Simulation summary

With HSE06 hybrid DFT, we obtain for neutral Vac_Nb in tetragonal Ti2NbSn (space group P4/mmm, #123) (pure-element reservoirs, 32-atom supercell) (remark: doubtful: it includes the strain energy of another functional's geometry) a ΔEf of 2.0 eV.
With vdW-DF-cx, we obtain for neutral Vac_O (site 2 of 3) in monoclinic BaO6Br2 (space group C2/c, #15) (pure-element reservoirs, 36-atom supercell) (remark: doubtful: it includes the strain energy of another functional's geometry) a ΔEf of 0.7 eV.
With r2SCAN meta-GGA, we obtain for neutral Hf_i in monoclinic La2HfO5 (space group C2/c, #15) (pure-element reservoirs, 48-atom supercell) a ΔEf of 4.2 eV.
With r2SCAN+D3(BJ), we obtain for neutral Cu_i in monoclinic NbTeBr3 (space group P2/c, #13) (pure-element reservoirs, 40-atom supercell) a ΔEf of 0.9 eV.
Calculations on neutral Vac_Ge (site 13 of 15) in monoclinic ordered Ge0.9375Si0.0625 (space group Cm, #8) (supercell size: 64 atoms, chemical potential limit: Ge-rich) with MACE-MPA-0 (machine-learned potential) yield a ΔEf of 1.9 eV.
Calculations on a neutral O vacancy (site 3 of 3) in BaCoS2O8 (space group C2/m) (36-atom cell, from the pure elements) with vdW-DF2 (remark: doubtful: it includes the strain energy of another functional's geometry) yield a ΔEf of 2.5 eV.
Calculations on a neutral Pt-on-Cu antisite in Pt2CuAl6 (space group Immm) (36-atom cell, from the pure elements) with MACE-MPA-0 (machine-learned potential) yield a ΔEf of -2.1 eV.
With rev-vdW-DF2, we obtain for neutral Vac_Sr (16-fold site) in orthorhombic SrZnGa (space group Imm2, #44) (pure-element reservoirs, 24-atom supercell) (remark: doubtful: it includes the strain energy of another functional's geometry) a ΔEf of 2.2 eV.